GGA-PBEsol predicts that GaAl2PN2 in Cm has a mean bond length between the N site and its 4 nearest neighbours of 1.956 Å.